r2SCAN+rVV10 predicts that CrGe2S3 [Immm, no. 71] (+2.4% uniaxial strain along [001]) has a magnetic moment per atom of 0.67 μB/atom.